According to LAK on r²SCAN geometries, an In atom (neighbours O at 2.06, 2.06, 2.11 and 2.14 Å; nearest metal Ga at 3.02 Å; 2.18 Å from the defect) at an O vacancy (charge +1; the missing O was bonded to 3 In; nearest metals In at 1.9 Å, In at 2.0 Å, In at 2.2 Å, Zn at 3.1 Å and In at 3.2 Å) in amorphous InGaZnO4 (remark: not checked against measurements; a learned potential made the glass; it may ionize in a larger cell; the isotropic part lacks core polarization; this form is never the stable one in HSE06) has a ¹¹⁵In isotropic hyperfine coupling constant of 182 MHz, a smallest-magnitude principal value of the ¹¹⁵In hyperfine tensor of 172 MHz, a ¹¹⁵In hyperfine interaction along the principal axis of second-strongest coupling of 175 MHz and an A_max(¹¹⁵In) (hyperfine principal value of largest magnitude) of 199 MHz.